SrMg₂CrN₄ (space group No. 31)
functional: r2SCAN meta-GGA
electrons per atom (filled shells, Cr 3d): 4.2
band centre from the valence band top (filled shells, Cr 3d): -3.44 eV
electrons per atom (filled shells, N 2p): 4.5
band centre from the valence band top (filled shells, N 2p): -2.19 eV

VCl₅ (space group No. 2)
functional: r2SCAN+rVV10
electrons per atom (filled shells, V 3d): 3.5
electrons per atom (filled shells, Cl 3p): 5.2
band centre from the valence band top (filled shells, Cl 3p): -2.03 eV

Pd₄AuAl (space group No. 12)
functional: r2SCAN meta-GGA
electrons per atom (filled shells, Pd 4d): 9.4
band centre from the Fermi level (filled shells, Pd 4d): -2.63 eV
electrons per atom (filled shells, Au 5d): 9.7
band centre from the Fermi level (filled shells, Au 5d): -4.44 eV
electrons per atom (filled shells, Al 3p): 2.0
band centre from the Fermi level (filled shells, Al 3p): -4.02 eV

Y(CO₃)F (space group No. 189)
functional: r2SCAN meta-GGA
electrons per atom (filled shells, F 2p): 5.6
band centre from the valence band top (filled shells, F 2p): -4.22 eV

beta-Ag₂Te (space group No. 14)
functional: r2SCAN meta-GGA
electrons per atom (filled shells, Ag 4d): 9.9
band centre from the Fermi level (filled shells, Ag 4d): -4.42 eV
electrons per atom (filled shells, Te 5s): 1.9
band centre from the Fermi level (filled shells, Te 5s): -11.52 eV
electrons per atom (filled shells, Te 5p): 4.7
band centre from the Fermi level (filled shells, Te 5p): -2.96 eV

C₂H₂N₄O₃ (space group No. 14)
functional: r2SCAN+rVV10
electrons per atom (filled shells, N 2p): 3.1
band centre from the valence band top (filled shells, N 2p): -6.01 eV

CoGaRhO₄ (space group No. 91)
functional: r2SCAN+U
electrons per atom (filled shells, Rh 4d): 7.3
band centre from the valence band top (filled shells, Rh 4d): -2.05 eV
electrons per atom (filled shells, O 2p): 5.0
band centre from the valence band top (filled shells, O 2p): -4.38 eV

AuSb₂O₆ (space group No. 136)
functional: r2SCAN meta-GGA
electrons per atom (filled shells, O 2p): 5.0
band centre from the Fermi level (filled shells, O 2p): -4.42 eV

BaYAgTe2Se (space group C2/m)
functional: r2SCAN+rVV10
electrons per atom (filled shells, Ag 4d): 9.8
band centre from the valence band top (filled shells, Ag 4d): -4.40 eV
electrons per atom (filled shells, Ba 5p): 6.0
band centre from the valence band top (filled shells, Ba 5p): -13.52 eV
electrons per atom (filled shells, Y 4d): 1.9
electrons per atom (filled shells, Te 5s): 1.8

Zn₂SiO₄ phase III
functional: r2SCAN meta-GGA
electrons per atom (filled shells, Zn 3d): 9.9
band centre from the valence band top (filled shells, Zn 3d): -4.03 eV
electrons per atom (filled shells, Si 3p): 0.9
band centre from the valence band top (filled shells, Si 3p): -4.28 eV
electrons per atom (filled shells, O 2p): 5.3
band centre from the valence band top (filled shells, O 2p): -2.87 eV

LiAm2O3 (space group Immm)
functional: r2SCAN meta-GGA
electrons per atom (filled shells, Am 6d): 1.2
band centre from the Fermi level (filled shells, Am 6d): -4.65 eV
electrons per atom (filled shells, Am 5f): 6.5
band centre from the Fermi level (filled shells, Am 5f): -0.83 eV
electrons per atom (filled shells, O 2p): 4.8
band centre from the Fermi level (filled shells, O 2p): -4.60 eV

ZnMn₂Te₄ (space group No. 227)
functional: r2SCAN+rVV10
electrons per atom (filled shells, Zn 3d): 10
band centre from the Fermi level (filled shells, Zn 3d): -7.43 eV
electrons per atom (filled shells, Mn 3d): 5.4
band centre from the Fermi level (filled shells, Mn 3d): -3.56 eV
electrons per atom (filled shells, Te 5s): 1.9
band centre from the Fermi level (filled shells, Te 5s): -11.39 eV